Formula	Space group	System	Functional	Remark	Result
BaCaCuAl	R3m, #160	neutral copper vacancy (VCu), 28-atom cell	rev-vdW-DF2	-	electronic DOS in a window of about ±0.4 eV centered on the Fermi energy 0.953 states/eV per atom
Ti2Nb3N5	C2/m	(010) surface, 8.6 Å film	HSE06 hybrid DFT	doubtful: it includes the strain energy of another functional's geometry	specific surface energy 1.25 J m-2
ordered In0.6Ga0.4As0.6Sb0.4	I-4m2, #119	neutral indium vacancy (VIn) (next to 4 As), 30-atom cell	HSE06 hybrid DFT	-	calculated largest gap near E_F 0.248 eV; calculated highest occupied to lowest unoccupied eigenvalue gap 0.000 eV
ZrCu2Zn	Fm-3m, #225	(110) facet, 6.5 Å film	MS1	-	work function φ 3.92 eV
LiLuS2	I41/amd, #141	(101) facet, 9.5 Å film	r²SCAN+D3(BJ)	-	ionization energy 6.05 eV
Zr5Te6	P-3m1	-	DFT-LDA	-	electronic DOS in a window of about ±0.4 eV centered on the Fermi energy 0.629 states/eV per atom
Sc2V3O8	C2/m	-	SevenNet-0 (machine-learned potential)	-	bulk elastic modulus 155 GPa
Mo8Rh4AlNi3	I4/mmm, #139	-	r2SCAN meta-GGA	-	calculated band gap E_g 0.00 eV
NbTe5	Cmcm	neutral Nb interstitial, 36-atom cell	mBEEF	-	electronic DOS in a window of about ±0.4 eV centered on the Fermi energy 0.328 states/eV per atom
CaMgGa2	P4/mmm	Ag substituting for Mg, 1 in 8	DFT (PBEsol)	-	electronic DOS in a window of about ±0.4 eV centered on the Fermi energy 0.339 states/eV per atom
Ba2VS4	P21/m, #11	-	DFT (PBEsol)	-	electronic DOS in a window of about ±0.4 eV centered on the Fermi energy 0.420 states/eV per atom; degree of spin polarisation around E_F 87.15 %; largest local magnetic moment (spin contribution) 0.808 μB
rock-salt indium(II) selenide	-	(001) facet, 11.6 Å film	HSE06 hybrid DFT	-	electronic DOS in a window of about ±0.2 eV centered on the Fermi energy 0.360 states/eV per atom
ordered Ba0.5Sr0.5LaNSe	Pc, #7	-	r2SCAN meta-GGA	-	calculated band gap E_g 1.58 eV
TiNb2Ge6	C222, #21	(001) facet, 13.5 Å film	r2SCAN meta-GGA	-	mean distance to the closest neighbouring atom 2.633 angstrom; z_max − z_min of the slab's atomic positions 11.52 angstrom; minimum nearest-neighbour distance 2.585 angstrom
Rh2ZnB	P21/m, #11	-	r2SCAN meta-GGA	-	calculated band gap E_g 0.00 eV
TaWN2	P3m1	-	MACE-MPA-0 (machine-learned potential)	-	formation energy -0.48 eV/atom
Ag2CdSnS2Se2	P1	-	DFT (PBEsol)	-	cell volume per atom 25.4 Å^3/atom
SrWO4 (strontium tungsten oxide)	Cmc21, #36	(110) facet, 11.2 Å film	BEEF-vdW	-	ionization energy 6.34 eV
4H-cadmium dibromide	-	two-dimensional crystal, 2 layers	vdW-DF-cx	-	ionization energy 7.31 eV
ordered MoS0.75Se0.5Te0.75	Pm, #6	bromine-on-selenium substitution (BrSe) (site 2 of 2), 1 in 4	HSE06 hybrid DFT	-	calculated largest gap near E_F 0.750 eV; calculated highest occupied to lowest unoccupied eigenvalue gap 0.000 eV
MgSc2In	Cmcm, #63	zinc-on-indium substitution (ZnIn), 1 in 12	DFT-LDA	doubtful: it includes the strain energy of another functional's geometry	substitution energy E_sub 0.71 eV
Ag2CuSbSe4	I-42m, #121	-	MACE-MPA-0 (machine-learned potential)	-	softest optical mode frequency at q = 0 (negative if unstable) 43.22 cm-1
RbK5As2	P3m1	-	DFT (PBEsol)	-	c44 5.18 GPa; VRH Poisson's ratio 0.297; polycrystalline P-wave velocity 3.060 km/s; speed of sound (shear waves, polycrystal) 1.643 km/s; elastic Debye temperature θ_D 163.5 K
YFe6Ga6	Immm, #71	neutral iron vacancy (VFe) (site 1 of 2), 26-atom cell	DFT (PBEsol)	-	mean outward displacement of first-shell atoms from the defect site -0.009 angstrom; largest displacement of a host atom 0.052 angstrom